DFT results

1. SnSiC₂ in P3̄m1: rev-vdW-DF2 average volume per atom 14 Å³/atom
2. K₂SbNbO₆ in Pmm2, -3% biaxial strain in the (100) plane: LDA (remark: doubtful) hole effective mass (harmonic mean over directions) 1.176 mₑ
3. thortveitite-type Lu₂Si₂O₇, on the lattice of Sc2Si2O7: rev-vdW-DF2 (remark: doubtful) hole effective mass (harmonic mean over directions) 1.803 mₑ
4. CdI₂, isolated sheet: PBEsol electron affinity χ 3.8 eV
5. NbMo in Cmmm, +1.5% biaxial strain in the (100) plane: LDA N(E) within ~0.2 eV of E_F 0.627 states/eV per atom, Fermi-surface average of v_F 7.692 10⁵ m/s, energy relative to the unstrained structure 9.614 meV per atom, mean in-plane stress σ_∥ (positive = tensile) 6.383 GPa
6. Be₃CdO₄ in I4̄2m: MACE-MPA-0 (machine-learned potential) shear modulus (VRH average) 77.52 GPa, modulus of elasticity (Hill average) 200.9 GPa, elastic stiffness c11 247.8 GPa, elastic stiffness c12 131.6 GPa, elastic stiffness c13 131.4 GPa, elastic stiffness c33 199.9 GPa
7. LiLaCdP₂ in Pmmm: PBEsol frequency of the lowest Γ-point optical mode (negative values denote imaginary frequencies) 53.76 1/cm
8. Cs₂Zn₃N₂O in P6/mmm: PBE+D3(BJ) (remark: doubtful: it includes the strain energy of another functional's geometry) formation energy per atom 0.1 eV per atom
9. HfNb₂VO₈ in Cmmm: PBE spin polarization near E_F 65.88 %, maximum site-projected spin moment 1.620 μB
10. BaPbHf₂O₆ in Pmm2, +2.4% uniaxial strain along [001]: HSE06@PBE calculated direct band gap 5.104 eV
11. AlB₃N₃As in P3m1: GFN1-xTB (tight binding) N(E) within ~0.2 eV of E_F 0.058 states/eV per atom
12. delta-WN in P-6m2, +1.6% biaxial strain in the (0001) plane, other dimensions held: PBE N(E) within ~0.2 eV of E_F 0.546 states/eV per atom, Fermi-surface average of v_F 6.697 10⁵ m/s, mean in-plane stress σ_∥ (positive = tensile) 11.98 GPa